{"compound": "H_i at the a-SiO2/a-InGaZnO4 interface (model no. 2)", "system": "5.0 Å into the amorphous SiO2 from interface 2, bonded to 1 O at charge +1, bonded to 1 Si at charge -1", "method": "HISS", "remark": "one site in one model; shallow levels aren't counted", "stable charge across the gap of amorphous InGaZnO4 [e]": 1}
{"compound": "an O vacancy with added F near the interface of amorphous Al2O3 on amorphous InGaZnO4", "system": "0.4 Å into the amorphous Al2O3 from interface 2", "method": "HSE06", "remark": "one site in one model; shallow levels aren't counted", "stable charge across the gap of amorphous InGaZnO4 [e]": 1}